First-principles data

compound, system, method, remark, quadrupolar coupling C_Q(²H) [MHz], asymmetry parameter η of the electric field gradient tensor
low-density a-InGaZnO₄ model with ρ = 4.75 g·cm⁻³, "H atom (of a hydroxyl; nearest O at 0.998 and 1.73 Å; its O has Zn at 2.00 Å (which has 4 O), Zn at 2.01 Å (4 O), Zn at 2.06 Å (4 O)) at interstitial H (charge -1; as a hydroxyl; nearest metals Zn at 2.4 Å, Zn at 2.4 Å, Zn at 2.5 Å, Zn at 2.5 Å and Ga at 2.6 Å)", HSE06 on r2SCAN geometries, "such values missed their lab check, which had only other elements; a learned potential made the glass; it may ionize in a larger cell; metals trap two of the electrons, and in HSE06 such forms are almost never as stable as charge +1", 0.196, 0.04